(10-10) trigonal TiHf2CN2 surface (#164), 5.5 Å thick film
functional: MS2
electronic density of states near the Fermi level (within about 0.2 eV): 0.500 states/eV per atom